Simulation summary

BiHfTi [No. 62], neutral Bi antisite on the Hf site, 24-atom cell, from the pure elements | PET-OMat-S (machine-learned potential) | E_f 1.7 eV
HfAuAg [P4/nmm], neutral Hf vacancy, 24-atom cell, from the pure elements | PET-OMat-S (machine-learned potential) | E_f 3.0 eV